compound & space group & theory & reflectance at a wavelength of 450 nm [%] & reflectance at a wavelength of 550 nm [%] & reflectance at a wavelength of 633 nm [%] & reflectance at a wavelength of 650 nm [%] \\
\hline
CaIn$_{2}$Zn & Cmcm & r2SCAN & 67 & 66 & 65 & 64 \\
1T-PdSe$_{2}$ & - & r²SCAN+rVV10 & 70 & 71 & 66 & 66 \\
Ga$_{3}$La$_{2}$PdPt$_{4}$ & P$\bar{4}$m2 & r2SCAN & 47 & 48 & 56 & 56 \\
NbSe$_{4}$Sn$_{2}$Ta & P$\bar{6}$m2 & r2SCAN & 37 & 39 & 45 & 47 \\
Sc2MgPd9 & P4/mmm & r2SCAN & 69 & 59 & 48 & 46 \\
Zr9Pd11 & I4/m & r2SCAN & 41 & 44 & 50 & 51 \\
Pd$_{8}$Sn$_{2}$Te & I4/mmm & r2SCAN & 54 & 59 & 64 & 64 \\
Mg3Rh2PtZn3 & P-62m & r2SCAN & 48 & 52 & 56 & 57 \\